Calculations on Hf₂B₂As in R3̄m, rhombohedral with vdW-DF3-opt2 yield a magnetic moment per atom of 0.00 Bohr magnetons per atom. With r2SCAN, we obtain for Hf₂Al₅Si in P4̄m2, tetragonal a magnetic moment per atom of 0.00 Bohr magnetons per atom. Calculations on NaAg₃Ni₂O₆ in R3̄c, rhombohedral with r2SCAN yield a magnetic moment per atom of 0.00 Bohr magnetons per atom. With r2SCAN, we obtain for Ti₃Pd₂CdO in Fd3̄m, cubic a magnetic moment per atom of 0.00 Bohr magnetons per atom. Calculations on Ca₂V₂O₇ in P4₁2₁2, tetragonal with r2SCAN yield a magnetic moment per atom of 0.00 Bohr magnetons per atom. With r2SCAN+U, we obtain for MnPd2F6 in C2/m (remark: the magnetic order is undecided) a magnetic moment per atom of 0.00 Bohr magnetons per atom. Calculations on Al₂TaO₄N in Pnma, orthorhombic with r2SCAN yield a magnetic moment per atom of 0.00 Bohr magnetons per atom. With r2SCAN+rVV10, we obtain for Cs₂Hf(O₂)F₄ in C2, monoclinic a magnetic moment per atom of 0.00 Bohr magnetons per atom. With r2SCAN0, we obtain for Mg₂Hf₃O₈ in P4₃32, cubic a magnetic moment per atom of 0.00 Bohr magnetons per atom. With r2SCAN, we obtain for Sc₂ZrCdB₄ in P6̄m2, hexagonal (remark: the magnetic order is undecided) a magnetic moment per atom of 0.07 Bohr magnetons per atom. Calculations on fluorite-type AuGa₂ with r2SCAN yield a magnetic moment per atom of 0.00 Bohr magnetons per atom. Calculations on Sr3Mg6Si5 in P63/m with r2SCAN yield a magnetic moment per atom of 0.00 Bohr magnetons per atom. With r2SCAN+rVV10, we obtain for TlBi₃Te₂I₆ in C2, monoclinic a magnetic moment per atom of 0.00 Bohr magnetons per atom. Calculations on Hf₂ReCu in Fm3̄m, cubic with r2SCAN yield a magnetic moment per atom of 0.00 Bohr magnetons per atom. With r2SCAN+rVV10, we obtain for MgCdP₄ in F222, orthorhombic a magnetic moment per atom of 0.00 Bohr magnetons per atom. With r2SCAN, we obtain for Mg₂Be₄CO₄ in I4/mmm, tetragonal a magnetic moment per atom of 0.00 Bohr magnetons per atom. Calculations on K₃NaMg₂Si₂O₈ in P4̄, tetragonal with r2SCAN+rVV10 yield a magnetic moment per atom of 0.00 Bohr magnetons per atom. Calculations on HfNi₂Zn in Fm3̄m, cubic with r2SCAN yield a magnetic moment per atom of 0.00 Bohr magnetons per atom. Calculations on HfZrSe₂ in P6̄m2, hexagonal with r2SCAN yield a magnetic moment per atom of 0.00 Bohr magnetons per atom. With r2SCAN, we obtain for K₃Ba₂P in R3̄m, rhombohedral (remark: the magnetic order is undecided) a magnetic moment per atom of 0.08 Bohr magnetons per atom. With HSE06, we obtain for NaGaSnP₂ in P6₃mc, hexagonal a magnetic moment per atom of 0.00 Bohr magnetons per atom. Calculations on TiP in P63/mmc with PBEsol yield a magnetic moment per atom of 0.00 Bohr magnetons per atom. With r2SCAN+rVV10, we obtain for Zr₂BeGeTe in Pmmn, orthorhombic a magnetic moment per atom of 0.00 Bohr magnetons per atom. Calculations on SnONH in C2/m, monoclinic with HSE06+D3 yield a magnetic moment per atom of 0.00 Bohr magnetons per atom.